Computed values

| compound | system | functional | remark | result |
|---|---|---|---|---|
| a free-standing (11-20) film of 10 cation layers cut from wurtzite (P63mc) GaN | with 1 HF taken up on each face per 29 Å² cell | r²SCAN+rVV10 | not checked against measurements | mean cation–fluorine bond length for 1-fold coordinated surface fluorine 1.80 angstrom; mean QTAIM charge of surface fluorine bonded to 1 cation -0.76 e; mean d(M–N_3c) at the surface 1.86 angstrom; average Bader charge of 3-fold coordinated surface N -1.53 e; average bond length of surface NH bridging 3 metal atoms 1.95 angstrom; mean net Bader charge of NH bridging 3 cations at the surface -1.03 e |
| slab model of the orthorhombic Pca21 HfO2 (101) surface (free-standing, 12 cation layers) | polar c axis, F⁻ adsorption on the positive face and F-for-O substitution on the negative face, 1 of each per 36 Å² surface cell | r²SCAN+rVV10 | not checked against measurements | mean bond length of F bound to 1 cation (at the polarization's negative face) 1.91 Å; mean Bader charge of F bound to 1 cation (at the polarization's negative face) -0.70 e; mean cation–O bond length for 3-coordinate O on the negatively polarized surface 2.11 angstrom; average Bader charge of O bonded to 3 cations at the negative polar face -1.31 e |
| freestanding anatase-phase (I41/amd) TiO2 nanosheet with (001) faces and 6 cation layers | 2×2 cell, with 3 × (O replaced by 2 F) on each face per 57 Å² cell | r²SCAN+rVV10 | not checked against measurements | mean cation–fluorine bond length for 1-fold coordinated surface fluorine 1.75 angstrom; mean QTAIM charge of surface fluorine bonded to 1 cation -0.58 e; mean d(M–F_2c) at the surface 1.96 angstrom; average Bader charge of 2-fold coordinated surface F -0.72 e; mean d(M–O_2c) at the surface 1.81 angstrom; average Bader charge of 2-fold coordinated surface O -1.07 e |
| slab model of the monoclinic Hf0.5Zr0.5O2 (-111) surface (P21/c, free-standing, 5 cation layers) | ordering: alternating Hf/Zr planes, surface substitution: O → 2 F, substitutions per face per cell: 2, cell area: 44 Å² | r²SCAN+rVV10 | not checked against measurements | mean bond length of F bound to 1 cation (at the face with the lower vacuum level) 1.93 Å; mean Bader charge of F bound to 1 cation (at the face with the lower vacuum level) -0.71 e; mean bond distance from F to its 2 nearest-neighbor cations at the surface where the vacuum level is lower 2.16 angstrom; mean Bader (AIM) charge per F atom bonded to 2 cations at the face whose vacuum level lies lower -0.75 e; mean bond distance from F to its 3 nearest-neighbor cations at the surface where the vacuum level is lower 2.22 angstrom; mean Bader (AIM) charge per F atom bonded to 3 cations at the face whose vacuum level lies lower -0.78 e |
| slab model of the orthorhombic Pca21 ZrO2 (011) surface (free-standing, 8 cation layers) | P ∥ c, F⁻(ads) on the P+ face and H⁺(ads) on the P− face, 1 of each per 38 Å² cell | r²SCAN+rVV10 | not checked against measurements | mean bond length of F bound to 1 cation (at the polarization's positive face) 1.91 Å; mean Bader charge of F bound to 1 cation (at the polarization's positive face) -0.70 e; average metal–oxygen bond distance for O bonded to 2 cations at the positively poled surface 1.99 angstrom; ⟨q_Bader⟩ of O_2c at the positive polar surface -1.25 e; average metal–oxygen bond distance for O bonded to 3 cations at the positively poled surface 2.11 angstrom; ⟨q_Bader⟩ of O_3c at the positive polar surface -1.30 e |
| a free-standing (11-20) film of 6 cation layers cut from α (corundum, R-3c) Al2O3 | indexed on a 4.8 × 4.8 × 13.0 Å cell, with 4 HF taken up on each face per 36 Å² cell | r²SCAN+rVV10 | not checked against measurements | mean cation–fluorine bond length for 1-fold coordinated surface fluorine 1.70 angstrom; mean QTAIM charge of surface fluorine bonded to 1 cation -0.86 e; mean d(M–F_2c) at the surface 1.82 angstrom; average Bader charge of 2-fold coordinated surface F -0.87 e; mean d(M–O_4c) at the surface 1.90 angstrom; average Bader charge of 4-fold coordinated surface O -1.67 e |